TiN (001) deposited on rock salt-type ZrC (110) by r²SCAN+rVV10 -> work of separation (WoS) 2.25 J/m2, adhesion work (no more than twice the surface energy of the metal) 2.25 J/m2, equilibrium wetting angle θeq 79 degrees